formula & symmetry & system & theory & result \\
\hline
ordered In0.5Ga0.5AlO3 & R3 & - & SevenNet-0 (machine-learned potential) & aggregate shear-wave velocity V$_{S}$ 4.023 km s⁻¹; Debye temperature (elastic) 621.0 K \\
CdHg$_{4}$Te$_{5}$ & Cm, no. 8 & Sb at the Te position (site 4 of 5), 1 out of 15 & GGA-PBEsol & cell parameter a 7.983 Å; b lattice parameter 4.609 Å; unit-cell parameter c 18.92 Å; mean dopant-site bond length (CN = 4) 2.722 Å; relative change in volume per atom -0.438 % \\